Calculated properties

We ran TPSS on indium on the magnesium site (In_Mg) in Mg2Ag in I4/mmm (site fraction 1/18) (remark: doubtful: it includes the strain energy of another functional's geometry) and found that its substitution energy is 0.1 eV.
We ran PBEsol on LiMg2Ag(110) in Fm-3m (11.8 Å thick) and found that its work function is 3.9 eV.
When a neutral carbon vacancy defect (Vac_C) in TiCrCN in R3m (relative to the pure elements, supercell of 28 atoms) is calculated with PBE (remark: not the ground state), the formation energy is 0.1 eV.
We ran PBE on Ta3Ga in Pm-3n and found that its volume is 18 Å³/atom.
When the (11-20) surface of Mg3O2Se in P-3m1 (6.6 Å film) is calculated with PBE, the ionization energy is 4.4 eV.
We ran PBEsol on TiN(001) (6.3 Å thick) and found that its surface energy is 1.5 J/m2.
When Ti2TaNbB8 in Pmmm is calculated with revTPSS (remark: doubtful: it includes the strain energy of another functional's geometry), the formation energy is -1.0 eV/atom.
When the (100) surface of orthorhombic MgSiN2 in Pna21 (8.0 Å film) is calculated with PBE, the electron affinity is 2.7 eV.